Calculated properties

cubic Cu in Fm-3m, no. 225, adsorbed H* on the (100) facet, H adsorbed at the step and coordinated to 2 Cu at its edge and 1 Cu at its base, on unreconstructed stepped (9 -1 1) with 11.4 Å terraces and steps parallel to [011], one H every 7.6 Å along the step by PBEsol (remark: converged only to about 0.04 eV) => change in the work function from the clean surface's 0.02 eV
hexagonal Ru in P6$_3$/mmc, no. 194, Al solute atom at the (0001) surface, unreconstructed vicinal (01-19) surface with alternating A and B steps, mean terrace width 10.5 Å, close-packed B step (triangular microfacet), Al adatom at a terrace hcp site, one Al per 8.1 Å of step length by PBEsol (remark: converged only to about 0.04 eV) => change in the work function from the clean surface's -0.22 eV